DFT-HSE06 predicts that a Si vacancy near the interface of SiO2 on Si0.75Ge0.25(001) strained to Si (7.8 Å into the Si0.75Ge0.25 from interface 1, at a site bonded to 1 Ge + 3 Si) (remark: one site in one model; this method missed its lab check) has a transition level above valence band of Si0.75Ge0.25 (0/-1) of 0.45 eV, a transition level below conduction band of Si0.75Ge0.25 (0/-1) of 0.47 eV, a transition level above valence band of amorphous SiO2 (0/-1) of 4.16 eV, a transition level below conduction band of amorphous SiO2 (0/-1) of 3.31 eV, a transition level above valence band of Si0.75Ge0.25 (-1/-2) of 0.71 eV and a transition level below conduction band of Si0.75Ge0.25 (-1/-2) of 0.20 eV.
TASK predicts that N on Si's site near the interface of pseudomorphic Si0.75Ge0.25 on Si(001) (Si0.75Ge0.25 side of interface 1, d = 0.3 Å) (remark: one site in one model; the same calculation in HSE06 missed its lab check) has a transition level above valence band of Si0.75Ge0.25 (0/-1) of 0.47 eV.